bilayer of α-In2Se3-type In2S3 (fourfold side up) on α-In2Se3-type In2S3 (fourfold side down) midway between AbBcA BaCcB and AbBcA CbAaC stacking, planes listed from the bottom, A/B/C for anions, vertical displacement field given as D/ε0, positive values point upward, atomic coordinates frozen by rev-vdW-DF2 (remark: not checked against measurements) => energy relative to AbBcA BaCcB stacking at -2 V/nm 22.12 meV per unit cell, energy relative to AbBcA BaCcB stacking at -1 V/nm 22.25 meV per unit cell, energy relative to AbBcA BaCcB stacking at -0.4 V/nm 22.31 meV per unit cell, energy relative to AbBcA BaCcB stacking at 0 V/nm 22.35 meV per unit cell, energy relative to AbBcA BaCcB stacking at 0.4 V/nm 22.38 meV per unit cell, energy relative to AbBcA BaCcB stacking at 1 V/nm 22.41 meV per unit cell